DFT results

Q: What does HSE06 on r2SCAN geometries give for an O atom (neighbours Ga at 1.83 Å (which has 4 O), Zn at 1.90 Å (4 O), Zn at 1.92 Å (5 O); 2.51 Å from the defect) at interstitial H (charge 0; as H on metal; nearest metals Zn at 1.8 Å, Zn at 1.8 Å, Zn at 2.5 Å, Zn at 2.6 Å and Ga at 2.8 Å) in low-density a-InGaZnO4 (ρ = 5.53 g/cm³) (remark: a learned potential made the glass; the structure isn't a minimum in HSE06; this form is never the stable one in HSE06)?
A: The l = 0 component of the spin population in the atom's PAW augmentation sphere is 0.003 electrons and the np↑ − np↓ within the atomic PAW sphere is 0.062 electrons.

Q: What does LAK on r2SCAN geometries give for an O atom (neighbours Ga at 1.84 Å (which has 4 O), Ga at 1.92 Å (4 O), Zn at 2.02 Å (4 O); 2.56 Å from the defect) at interstitial H (charge 0; as H on metal; nearest metals Zn at 1.7 Å, Ga at 2.5 Å, Ga at 2.8 Å, Ga at 2.9 Å and In at 2.9 Å) in amorphous 1:2:1 indium-gallium-zinc oxide (remark: a learned potential made the glass; this form is never the stable one in HSE06)?
A: The l = 0 component of the spin population in the atom's PAW augmentation sphere is 0.003 electrons and the np↑ − np↓ within the atomic PAW sphere is 0.054 electrons.